| formula | space group | method | Pd–Ga nearest-neighbor distance [Å] | Ru–Ga nearest-neighbor distance [Å] | La–Ga nearest-neighbor distance [Å] |
|---|---|---|---|---|---|
| LaRu2PdGa4 | R-3m | DFT-r2SCAN | 2.55 | 2.55 | 3.12 |